First-principles data

Si35.1B6.7O14N44.2 glass / r2SCAN meta-GGA (remark: a learned potential made the glass) / dielectric constant κ (static) 6.96